1. In4PAsSb2 (space group R3m), at 1.5 GPa: LDA theoretical band gap E$_g$ 0.00 eV